According to DFT (r2SCAN), PdCdAs(311) (space group #216) has a surface formation energy of 0.64 J/m2.

At the r2SCAN+rVV10 level, SbO2 (space group R32) shows an a-axis plasma frequency of 1.98 eV, an ωp,b of 1.98 eV, a plasma energy along the c direction of 1.99 eV and a maximum plasma frequency over all directions of 1.99 eV.

At the DFT (r2SCAN) level, the (010) surface of CaTi2O5 (space group Cmcm) shows a surface formation energy of 0.92 J/m2.

At the DFT (r2SCAN) level, MnNiSn(011) (space group #63) shows a surface formation energy of 1.11 J/m2.

According to r2SCAN+rVV10, the (01-12) surface of NaSnCl3 (space group R3c) (another cut) has a surface formation energy of 0.25 J/m2.

At the DFT-PBEsol level, Li5MgHf18N24 (space group #164) shows a formation energy per atom of -1.73 eV/atom.

According to DFT-PBEsol, HfTi2Nb3 (space group #65) has a magnetic moment per atom of 0.00 μB/atom.

According to r2SCAN+rVV10, Rb2ErGaF6 (space group #225) has a K0 of 41 GPa.

According to DFT (r2SCAN), Ag2PtO3 (space group C2/m) has an atomic volume of 13.9 Å^3/atom.

At the Boltzmann equation in r2SCAN+rVV10 level, Al2GeTe (space group #122) (temperature: 300) shows an average κL at room temperature (BTE, r2SCAN) of 22.42 W/m-K, a r2SCAN BTE phonon thermal conductivity κph in the direction of poorest heat conduction at room temperature of 21.21 W/m-K, a r2SCAN Boltzmann-transport lattice thermal conductivity anisotropy (highest/lowest direction) at room temperature of 1.09, a r2SCAN BTE mode-averaged phonon linewidth normalized by frequency at room temperature of 0.73 % and a r2SCAN BTE coherent share of κ_lat at room temperature of 0.72 %.

At the DFT (r2SCAN) level, SrAgInP2 (space group #156) shows a computed Eg of 0.00 eV.

According to r2SCAN+DMFT at 600 K with a fixed double counting, Mn5Ni (space group #38) has a relative change in ρ at one-tenth of the assumed scattering rate of 2 %, a DMFT power factor in the paramagnetic state at 600 K of 0.0 μW/(cm K²) and a paramagnetic-state electron thermal conductivity at 600 K from dynamical mean-field theory of 11.0 W/m-K.